Computed values

crystal & symmetry & system & functional & remark & result & measured \\
\hline
Hf₁₀In₃Sb₃ & #189 & neutral C at an interstitial site (Cᵢ), 32-atom supercell & PBEsol & - & DOS near EF (about ±0.4 eV) 0.599 states/eV per atom & - \\
Ge2Si5 & I-4m2 & neutral Ge interstitial, 70-atom cell, Ge-rich & LDA & doubtful: it includes the strain energy of another functional's geometry & E_form 3.43 eV & - \\
In₅Ga₂P₅As₂ & #44 & neutral In vacancy (V_{In}) (site 4 of 5), 28-atom supercell, elemental reference states & PBEsol & - & E_form 4.14 eV & - \\
LaBiTe & #129 & Se substituting for Te (Se_{Te}), substitution level 1/8 & r2SCAN & - & substitution energy -0.54 eV & - \\
Hf3PtAl3Ge2 & P31m & - & r2SCAN & - & DOS near EF (about ±0.4 eV) 0.568 states/eV per atom & - \\
(100) NbMo₄ surface & #87 & 3.5-Å-thick slab & PBEsol & - & specific surface energy 3.20 J/m2 & - \\
IrRh5Pt4 & P4/mmm & - & LDA & - & DOS near EF (about ±0.4 eV) 1.507 states/eV per atom & - \\
LiAlSi₂O₆ & #21 & neutral O vacancy (V_{O}) (2-fold site), 40-atom supercell & HSE06 & - & average outward movement of the atoms coordinating the defect site -0.268 Å; largest displacement magnitude among host-lattice atoms 0.270 Å & - \\
La₆RhCo & #148 & Ni substituting for Rh (Ni_{Rh}), substitution level 1/4 & SOGGA & - & DOS near EF (about ±0.4 eV) 1.187 states/eV per atom & - \\
(001) Ti₂MoC₃ surface & #62 & 4.6-Å-thick slab & HSE06 & - & vacuum work function 4.20 eV & - \\
Ba₃AlSb₂SO₈ & #8 & intermediate defect pair & r2SCAN & - & DOS near EF (about ±0.4 eV) 0.090 states/eV per atom & - \\
(010) CrPd₂Au₆ surface & #12 & 6.0-Å-thick slab & r2SCAN & not the ground state & vacuum work function 4.99 eV & - \\
La₄PdNi & #124 & - & r2SCAN & - & DOS near EF (about ±0.4 eV) 1.066 states/eV per atom & - \\
K₂Li₄SbAs & #25 & - & PBEsol & - & longitudinal acoustic velocity (polycrystalline average) 3.766 km/s; polycrystalline transverse sound velocity 2.207 km/s; θD^el 249.2 K & - \\
Co₃Ga₄ & #166 & - & PBEsol & - & DOS near EF (about ±0.2 eV) 0.711 states/eV per atom; Hill-averaged shear modulus GH 77.31 GPa; VRH Young's modulus 200.9 GPa; stiffness matrix element C11 288.8 GPa; stiffness matrix element C12 122.8 GPa; stiffness matrix element C13 97.44 GPa & - \\
CsKCdPbO4 & P2/m & - & HSE06 & doubtful: it includes the strain energy of another functional's geometry & energy of mixing ΔE_mix (reference states: K₂CdPbO₄ and Cs₂CdPbO₄, both in space group P2/m) 38.16 meV/atom & - \\
Ca₆As₃O₂ & #69 & P substituting for As (P_{As}) (8-fold site), substitution level 1/9 & PBEsol & - & DOS near EF (about ±0.4 eV) 0.491 states/eV per atom & - \\
Fe2Al & I41/amd & (001) surface, 11.2 Å film & GAM & - & vacuum work function 4.36 eV & - \\
(010) marcasite-type PtBi₂ surface & - & 10.2-Å-thick slab & PBEsol & - & DOS near EF (about ±0.2 eV) 0.510 states/eV per atom & - \\
TiNb & #139 & neutral Nb vacancy (V_{Nb}) (site 2 of 2), 32-atom host supercell, Ti-rich regime & r2SCAN & - & E_form 2.29 eV & - \\
Ga₃Al₄PAs₆ & #8 & Ge substituting for Ga (Ge_{Ga}) (next to 2 As and 2 P), substitution level 1/6 & r2SCAN & - & substitution energy 1.74 eV & - \\
Sc6As2S & C2/m & (110) surface, 3.5 Å film & PBEsol & - & specific surface energy 1.51 J/m2 & - \\
(010) CuIn₂Se₃Cl surface & #8 & 4.1-Å-thick slab & r2SCAN & - & calculated minimum direct energy gap 1.069 eV & - \\
Mg4LaCu & P-62m & neutral La vacancy, 54-atom cell & r2SCAN & - & DOS near EF (about ±0.4 eV) 0.614 states/eV per atom & - \\
YHfP₂ & - & (11-20) film, ~8 Å thick, indexed on the ordered crystal's axes & HSE06 & - & vacuum work function 3.68 eV & - \\
(112̄0) HgAlSCl surface & #156 & 9.1-Å-thick slab & PBEsol & - & ionization potential 5.14 eV & - \\
(001) WRh₂ surface & #141 & 17.2-Å-thick slab & SG4 & - & DOS near EF (about ±0.2 eV) 0.753 states/eV per atom & - \\
tetragonal CrB & - & - & HSE06 & - & calculated energy band gap 0.00 eV & CrB (orthorhombic, Bf type, Cmcm): band gap 0 eV (metallic, no gap) \\
Mg₃MnO₄ & #65 & Al substituting for Mn (Al_{Mn}), substitution level 1/8 & PBEsol+DMFT & - & largest persistent d-electron local moment in the paramagnet 4.845 μB; maximum short-time (τ = 0) d-shell moment 4.861 μB & - \\
(112̄0) MgYPd₄Sn₂ surface & #166 & 4.6-Å-thick slab & PBEsol & - & vacuum work function 3.68 eV & - \\
(101) In₄Sn surface & #125 & 9.2-Å-thick slab & r2SCAN & - & vacuum work function 4.06 eV & - \\
In₃Al₂NP₄ & #8 & - & MACE-MPA-0+D3(BJ) (machine-learned potential) & - & B0 88 GPa & - \\